r2SCAN+rVV10 on rescaled rev-vdW-DF2 geometries predicts that inward transport of atomic oxygen at the ScSi (010) facet terminated by scandium (axes c < a < b, the most weakly bound atom of an adsorbed layer of 5.2 O atoms/nm² (3 per cell), with the others left on the surface, from its most stable site on the surface to that up to 2.15 Å deep) (remark: not checked against measurements) has an overall activation energy (no ZPE) of 0.99 eV.
LDA on r2SCAN+rVV10 geometries predicts that a freestanding (101)-oriented tetragonal ZrO2 (P42/nmc) thin film with a thickness of 6 cation layers (indexed on a 3.6 × 3.6 × 5.2 Å cell, with 2 H2O taken up on each face, doped with 2 La for Zr and 1 O vacancy per 45 Å² cell, dopants in the middle layers) (remark: not checked against measurements) has a dopant solution energy (source: hexagonal La2O3, sink: monoclinic ZrO2) of 0.014 eV per La.
rev-vdW-DF2 predicts that an ordered monolayer of the sulfonic acid C4H10O3S (R-SO3H → RSO3* + H*, R = butyl, H* on a surface anion) on bare tetragonal SrTiO3(001), TiO2-ended (3.3 molecules per nm², 1 per cell) has a number of gauche defects in the chains of 0 per cell, an average number of molecule–surface bonds of 2 per molecule and an average O–Ti bond length (molecule–surface) of 2.05 Å.
PBE0-D3(BJ)/SMD//B3LYP-D4 gives the HF2⁻/NH4⁺-driven aqueous cleavage of the Si-N bond in the SiO_xN_y model cluster Si(OSiH3)(NH2)2-NHSiH3 (3 further explicit waters, etchant at 1 mol/L, its parts already together, associative path) (remark: this method missed its lab check; the change with temperature is unreliable; probably overstates the barrier, as another protonated group would leave first; another path, with a much lower barrier, may be taken instead; ωB97M-V's Si-N barriers are far below those from measured etch rates) a log10 k (Eyring, per bond, k in s⁻¹, 80 °C, 1 M preassociated etchant) of 4.3.
LDA on r2SCAN+rVV10 geometries predicts that an unsupported (110) slab of rutile GeO2 (space group P42/mnm) containing 6 cation layers (2×1 cell, bare, doped with 2 Al for Ge and 1 O vacancy per 36 Å² cell, dopants in the second cation layer) (remark: not checked against measurements) has a solution energy (taking up corundum and giving off rutile GeO2) of 0.693 eV per Al and a vacuum-level offset of the doped film minus that of the undoped film (dopant-side face relative to the opposite face) of -2.02 eV.
HISS predicts that N_O defect near the interface between amorphous HfO2 and the amorphous In3GaZn2O8 beneath it (2.6 Å into the amorphous In3GaZn2O8 from interface 1) (remark: one site in one model; a metastable level in HSE06; the same calculation in HSE06 missed its lab check) has a (0/-1) charge transition level above the a-In3GaZn2O8 VBM of 1.83 eV.
LDA predicts that tetragonal (P42/nmc) ZrO2 with Sr on 3.12% of the cation sites, compensating vacancies on 1.56% of the O sites and uncompensated vacancies on 3.12% of the O sites (stress-free, one quasi-random Zr31SrO61 cell) (remark: not checked against measurements) has a calculated energy gap (counting any defect levels) of 1.00 eV.
optB88-vdW//rev-vdW-DF2 gives the dissociation of Al(N(CH3)2)2(Cp)* into Al(N(CH3)2)(Cp)* and N(CH3)2* on Al/Ru-terminated RuAl(110) (remark: the same calculation in rev-vdW-DF2 missed its lab check; an adsorbate's ring lies on the surface, and has nearly left its metal) an Ea from the adsorbed reactant of 1.24 eV.
optB88-vdW//rev-vdW-DF2 gives CH3CCH(ads) on Ir(100) (remark: the same calculation in rev-vdW-DF2 missed its lab check on binding energies) a harmonic Gibbs free energy of adsorption at 10 Pa and 200 °C of -2.22 eV, a harmonic Gibbs free energy of adsorption at 10 Pa and 300 °C of -1.95 eV and a harmonic Gibbs free energy of adsorption at 10 Pa and 400 °C of -1.68 eV.
r2SCAN gives the Sb_Hf defect in hafnium zirconium oxide HfZrO4 (Pc, No. 7) (net spin 1 μB at charge -4 and 0 μB at charge -5) (remark: one charge is never the lowest (negative U); the same atoms are lower as another defect; an unsure charge correction; the host also self-traps holes; such barriers missed their lab check, and real ones can be far lower) an Eb (Marcus), hole capture, q = -5 of 2.16 eV.
HSE06 predicts that holmium-doped tetragonal ZrO2 (space group P42/nmc) with Ho on 12.5% of its cation sites and compensating vacancies on 3.12% of its O sites (stress-free, one quasi-random Zr28Ho4O62 cell) (remark: not checked against measurements; 4f levels left out) has a calculated energy gap (counting any defect levels) of 5.58 eV.
r2SCAN+rVV10 predicts that the etch step (*N)ZrF3 + HF(g) + H2O(g) → *NH + H2O(g) + ZrF4(g) (HF breaking the last Zr-N back bond, with H2O as the proton's relay; once the site has reacted with 2 HF; Zr in place of the reacting Si atom; the site also has a dative bond to *NH2) on (0001) face of beta-Si3N4 carrying 6.0 NH2 and 6.0 NH groups per square nanometer (1.50 nm² cell) has a post-reaction outward dipole of the simulation cell minus that of the pre-reaction surface (any gas-phase product excluded) of 0.66 e Å.
RPBE on r2SCAN geometries predicts that the Sb_N defect in tantalum nitride Ta5N6 (P63/mcm, No. 193) (remark: not checked against measurements) has a heat of solution of antimony (references: bulk Sb, N2) of 6.59 eV.
r2SCAN with HSE06 band edges gives cobalt at the dysprosium position in cubic dysprosia (at the 8a Wyckoff position, CN = 6 (O), d_avg = 2.28 Å, growth conditions most favourable for incorporation, Δμ(Co) = -1.86 eV, Δμ(Dy) = -7.83 eV, zero = pure element) (remark: the guest's 4f shell is frozen; not checked against measurements) a formation energy at the VBM for charge state +2 of -0.20 eV, a formation energy at the VBM for charge state +1 of 0.53 eV, a formation energy at the VBM for charge state 0 of 2.01 eV, a formation energy at the VBM for charge state -1 of 4.43 eV, a formation energy at the VBM for charge state -2 of 9.39 eV and a formation energy at the VBM for charge state -3 of 14.93 eV.
ωB97M-V//r2SCAN+rVV10 gives atomic N adsorbed on bare zinc-blende ZnS(110) (coverage 0.82 per nm²) (remark: the same calculation in r2SCAN+rVV10 missed its lab check; a bond of the surface opens) an adsorption energy E_ads (negative = exothermic) of -2.00 eV and an E(adsorbate/surface) − E(surface) − ½E(N2) of 3.00 eV.
r2SCAN+rVV10 predicts that a gain peak (mostly the C-C stretch of CH bonded to two C and Ru; the higher in wavenumber of 2 such) in the infrared difference spectrum (after less before, reacting groups only, field normal to the surface, 20 cm-1 line width) of the step Si-H* + RuCp2 → Si-Ru(C5H5)* + CpH on Si(100)-(2×1), with one H on each dimer atom (1.2 nm² cell) (remark: not checked against measurements; the product may have lower forms) has a gain in integrated IR intensity per cell, taken as that of one line of matching height of 1.2 km/mol.